{"compound": "Co1 O5 Te2", "space_group": "Pnma", "method": "r2SCAN+U", "mean Bader charge (Co) [e]": 1.45, "mean Bader charge (Te) [e]": 2.40, "mean Bader charge (O) [e]": -1.25}
{"compound": "ordered SnTa0.5Nb0.5Se2", "space_group": "P-6m2", "method": "DFT (r2SCAN)", "mean Bader charge (Sn) [e]": 0.35, "mean Bader charge (Ta) [e]": 1.50, "mean Bader charge (Nb) [e]": 1.38, "mean Bader charge (Se) [e]": -0.90}
{"compound": "Ir1 O3 Sr1", "space_group": "Cmcm", "method": "DFT (r2SCAN)", "mean Bader charge (Sr) [e]": 1.60, "mean Bader charge (Ir) [e]": 1.68, "mean Bader charge (O) [e]": -1.09}
{"compound": "Ba2 S7 Ta2", "space_group": "C2/m", "method": "r2SCAN+rVV10", "mean Bader charge (Ba) [e]": 1.57, "mean Bader charge (Ta) [e]": 2.11, "mean Bader charge (S) [e]": -1.05}
{"compound": "C22H8F8I4", "space_group": "P-1", "method": "r2SCAN+rVV10", "mean Bader charge (C) [e]": 0.18, "mean Bader charge (H) [e]": 0.07, "mean Bader charge (I) [e]": 0.27, "mean Bader charge (F) [e]": -0.68}
{"compound": "In3 N3 Sc2 Zr4", "space_group": "C2/c", "method": "DFT (r2SCAN)", "mean Bader charge (Sc) [e]": 1.56, "mean Bader charge (Zr) [e]": 1.50, "mean Bader charge (In) [e]": -1.04, "mean Bader charge (N) [e]": -2.01}
{"compound": "Al12 La4 Pt1", "space_group": "Im-3m", "method": "DFT (r2SCAN)", "mean Bader charge (La) [e]": 1.06, "mean Bader charge (Pt) [e]": -3.25, "mean Bader charge (Al) [e]": -0.08}
{"compound": "At2 Ge1 Y2", "space_group": "R-3m", "method": "r2SCAN+rVV10", "mean Bader charge (Y) [e]": 1.76, "mean Bader charge (Ge) [e]": -2.15, "mean Bader charge (At) [e]": -0.69}
{"compound": "Mn4ZnSiC2", "space_group": "P-6m2", "method": "DFT (r2SCAN)", "mean Bader charge (Mn) [e]": 0.82, "mean Bader charge (Zn) [e]": -0.24, "mean Bader charge (Si) [e]": -0.37, "mean Bader charge (C) [e]": -1.34}
{"compound": "Y6Zn2S", "space_group": "P21/c", "method": "DFT (r2SCAN)", "mean Bader charge (Y) [e]": 1.10, "mean Bader charge (Zn) [e]": -2.42, "mean Bader charge (S) [e]": -1.78}
{"compound": "In8 Pd3 Sr3", "space_group": "Immm", "method": "DFT (r2SCAN)", "mean Bader charge (Sr) [e]": 1.38, "mean Bader charge (Pd) [e]": -0.86, "mean Bader charge (In) [e]": -0.20}
{"compound": "thorium tritelluride", "space_group": "P21/m", "method": "r2SCAN+rVV10", "mean Bader charge (Th) [e]": 1.98, "mean Bader charge (Te) [e]": -0.66}